Calculated properties

Crystal, Symmetry, Functional, Result
orthorhombic Co1 Ir1 Nb1 Ru1, Pmmm, HISS, lowest Γ-point phonon frequency excluding acoustic modes (imaginary reported as negative) 161.3 1/cm
rhombohedral N1 Sn1 Ti2, R-3m, GGA-PBEsol, θD from elastic constants 418.1 K
orthorhombic Cd1 O3 Sr2, Immm, r²SCAN, harmonic average of the effective mass of holes over crystal directions 1.528 mₑ
monoclinic K1 S1 Tl1, P21/m, r²SCAN+rVV10+SOC, V/N 30.5 Å3/atom